Calculated properties

When NiRhRu in P3m1 is calculated with PET-OMat-S (machine-learned potential), the heat of formation is 0.1 eV/atom. We ran r²SCAN on ordered GeSe$_{0.5}$Te$_{0.5}$ in Cm (ordered, space group Cm, 56% unlike pairs) and found that its heat of formation is -0.1 eV/atom. When N$_{3}$NbTi$_{2}$ in Cmmm is calculated with PBEsol, the heat of formation is -1.7 eV/atom. We ran SevenNet-0 (machine-learned potential) on BiRuCe₂O₆ in P4/mmm and found that its heat of formation is -1.6 eV/atom. We ran PBE on PtAu4 in Immm (remark: doubtful: it includes the strain energy of another functional's geometry) and found that its heat of formation is 0.0 eV/atom. When Al$_{2}$NP$_{2}$Sb in I$\bar{4}$m2 is calculated with PBE+D3 (remark: doubtful: it includes the strain energy of another functional's geometry), the heat of formation is -0.2 eV/atom. We ran r²SCAN on Ag$_{3}$Co$_{3}$Sn$_{2}$ in Pmm2 (remark: doubtful: it includes the strain energy of another functional's geometry) and found that its heat of formation is 0.3 eV/atom. We ran PBE+U on Cs$_{2}$LiO$_{4}$V in Cmc2$_{1}$ and found that its heat of formation is -2.4 eV/atom. When Fe$_{2}$NiPt in P3m1 is calculated with PBE, the heat of formation is 0.0 eV/atom. When Cl$_{3}$HgRb in Pm$\bar{3}$m is calculated with TPSS (remark: doubtful: it includes the strain energy of another functional's geometry), the heat of formation is -1.2 eV/atom. When N$_{2}$TaTi in P$\bar{6}$ is calculated with PW91, the heat of formation is -1.6 eV/atom. When ordered Sn$_{0.75}$Si$_{0.25}$C in P$\bar{4}$3m is calculated with PBEsol (remark: doubtful: it includes the strain energy of another functional's geometry), the heat of formation is 0.6 eV/atom. When Bi$_{2}$P$_{2}$Te$_{3}$ in R$\bar{3}$m is calculated with PBE (remark: doubtful: it includes the strain energy of another functional's geometry), the heat of formation is 0.2 eV/atom. We ran r²SCAN+rVV10 on NbS$_{8}$W$_{3}$ in Pmm2 and found that its heat of formation is -1.0 eV/atom. We ran vdW-DF-cx on Ge$_{3}$Ni$_{3}$PtSi in Pm (remark: doubtful: it includes the strain energy of another functional's geometry) and found that its heat of formation is -0.4 eV/atom. When ordered Hg$_{0.75}$Zn$_{0.25}$Se$_{0.25}$Te$_{0.75}$ in R3m is calculated with AM05, the heat of formation is -0.2 eV/atom. When MgPbS$_{2}$ in P$\bar{6}$m2 is calculated with PET-OMat-S (machine-learned potential) (remark: doubtful: it includes the strain energy of another functional's geometry), the heat of formation is -0.7 eV/atom. We ran SevenNet-0 (machine-learned potential) on S$_{3}$SeVW in P3m1 (remark: doubtful: it includes the strain energy of another functional's geometry) and found that its heat of formation is -0.8 eV/atom. We ran PBEsol on Cl$_{6}$KLiNb in F$\bar{4}$3m and found that its heat of formation is -1.5 eV/atom. When ordered Ta$_{0.5}$Nb$_{0.5}$Re in P2/m is calculated with PET-MAD-S 1.6 (machine-learned potential), the heat of formation is -0.2 eV/atom. When YHg in R-3m is calculated with r²SCAN, the heat of formation is -0.5 eV/atom. We ran r²SCAN on ordered Sn$_{0.2}$Ge$_{0.1}$Si$_{0.7}$ in Imm2 and found that its heat of formation is 0.1 eV/atom. We ran rev-vdW-DF2 on MoReTe$_{4}$ in Cm (remark: doubtful) and found that its heat of formation is 0.0 eV/atom. When FNPbSn in Amm2 is calculated with LDA, the heat of formation is -0.6 eV/atom.